DFT results

Sn3Si5Ge8 (space group Cm), Cm order with 29% unlike pairs by revTPSS (remark: doubtful: it includes the strain energy of another functional's geometry) -> total energy minus that of the Cm configuration in which 50% of pairs are unlike 8.101 meV per atom
SnSSe (space group Cm, #8) by DFT (LDA) (remark: doubtful: it includes the strain energy of another functional's geometry) -> total energy minus that of the Cm configuration in which 50% of pairs are unlike 4.149 meV per atom